formula & symmetry & system & method & remark & result \\
\hline
bare Cu(100) substrate & - & ordered monolayer of the thiol C2H6S (R-SH → RS* + ½ H2, R = ethyl), packing density 4.51 molecules/nm², 2 per supercell & BEEF-vdW on rev-vdW-DF2 geometries & this kind of calculation missed its lab check; without the metal adatoms that real thiolates bind; such changes were mostly too negative & change in work function on coating -1.14 eV \\
half-Heusler ZnNiSb & - & DFT-r2SCAN optimised crystal structure & LAK + Boltzmann transport with a constant mean free path & the same calculation in r2SCAN missed its lab check & apparent carrier density from the size of the mean Hall coefficient at 295 K 3.19 ×10²² cm⁻³; Hall mobility at 295 K per nm of mean free path 1.98 cm²/(V s) \\
inward transport of hydrogen atoms at the (0001)-oriented ruthenium surface & - & 10.5 at./nm² of adsorbed H (6 per simulation cell), surface-to-subsurface migration of the weakest-bound atom between its most stable sites, final depth up to 2.15 Å, others as surface spectators & BEEF-vdW on rescaled rev-vdW-DF2 geometries & not checked against measurements; metastable, as a structure with another adatom moved lies lower; the saddle leads to a state with another adatom moved & overall barrier (without zero-point energy) 0.87 eV \\
splitting of chemisorbed SiH$_2$I$_2$ into adsorbed SiH$_2$I and an iodine adatom on Si-terminated CoSi$_2$(111) & - & - & rev-vdW-DF2 & this method missed its lab check & activation barrier from the adsorbed reactant 0.34 eV; energy of the transition state relative to the gas-phase reactant -0.19 eV \\
one F atom on free-standing monolayer h-BN with a four-atom hole (one N and its three neighbours) whose 6 rim atoms are replaced by O & - & - & r2SCAN+rVV10 & barely checked against measurements & binding energy (at its deepest site, against the free atom, positive if bound) 1.83 eV; energy relative to ½ F2 (at its deepest site) -0.98 eV; energy relative to an adatom on the pristine sheet (at its deepest site) -0.20 eV \\
third transition state in the aqueous cleavage of the In-O bond of In(OH)2(H2O)-OSi(OH)3 (a cluster model of a silicate of In) by F⁻ & - & 3 further explicit waters, etchant at 1 mol/L, a path on which the metal first binds the new group; at this point: In-O breaks & B3LYP-D4/C-PCM & - & In-O distance (bond to the leaving group) 3.089 Å; magnitude of the imaginary frequency 52 cm-1 \\
silicon nitride wet-etch step in which water, aided by H$_3$PO$_4$, cleaves the Si-N bond of the model cluster Si(NH$_2$)$_3$-NH$_2$ in aqueous solution & - & with 3 extra explicit water molecules and 1 M etchant, via an associative route other than the lowest route identified & ωB97M-V/SMD//B3LYP-D4 & this method missed its lab check; ωB97M-V's Si-N barriers are far below those from measured etch rates & Gibbs energy barrier at 25 °C (largest rise from the reactants or any minimum reached first) 38.7 kJ/mol \\
vacant N site near the interface of SiO$_2$ on Si$_3$N$_4$ & - & layer: amorphous Si$_3$N$_4$, distance from interface 1: 1.8 Å, bonded atoms: 3 Si & HISS & one site in one model; shallow levels aren't counted; the defect moves or rebonds away from this site & stable charge with the Fermi level at the VBM of amorphous Si3N4 1 e; stable charge with the Fermi level at the CBM of amorphous Si3N4 -1 e \\
the gas-phase reaction GaCl → Ga + Cl & - & - & CCSD(T)//PBE0-D3(BJ) & not checked against measurements & bond dissociation enthalpy at 298 K 453.9 kJ/mol \\
monoclinic hafnium dioxide & P2$_1$/c, No. 14 & palladium substituting for hafnium, total magnetic moment 0 μB for q = 0 and 1 μB for q = -1 & HISS & such barriers missed their lab check, and real ones can be far lower & Marcus capture barrier (electron capture at charge 0) 1.22 eV \\
antipolar orthorhombic (Pbca) HfO2 with Al on 12.5% of the cation sites and compensating vacancies on 3.12% of the O sites, with the dopants filling adjacent cation planes in turn, normal to the polar phase's a axis & - & σ = 0, Hf$_{28}$Al$_4$O$_{62}$ supercell & HSE06 on r2SCAN+rVV10 geometries & not checked against measurements & computed band gap (counting any defect levels) 5.56 eV \\
adsorbate-free Mo(110) & - & S atom (bonded to H and C, and to 2 Mo of the surface) of intact adsorbed MeSH, adsorption density 0.89 nm⁻² & PBEsol ΔSCF on r2SCAN+rVV10 geometries & its lab check passed, but had no case like this; at best metastable, as a reacted form is lower & core-level S 2p3/2 binding energy (from the Fermi level, calibrated to one measured line) 164.10 eV \\